With r2SCAN + spin-orbit coupling, we obtain for triclinic Hf$_{2}$ON$_{2}$ (P1, #1) a valence-band spin splitting of 22 meV and a spin splitting Δ$_{CB}$ of 0.00 meV.
Calculations on LaIrPtAl2 (P4/nmm) with DFT (r2SCAN) yield a computed energy gap of 0.00 eV.